[harmonic transition-state theory on rev-vdW-DF2] HI(ads) → H(ads) + I(ads) over Mo(110) at 2.9 nm⁻² (CH₃)₃CN precoverage, supercell area of 1.75 nm² (remark: this method missed its lab check on clean surfaces' barriers; the saddle is mainly another motion than the bond's breaking): log10 of the forward rate coefficient in s⁻¹ at 200 °C = 11.4, log10 of the forward rate coefficient in s⁻¹ at 300 °C = 11.6, log10 of the forward rate coefficient in s⁻¹ at 400 °C = 11.8, log10 of the reverse rate constant in s⁻¹ at 300 °C, per site at unit coverages = -10.4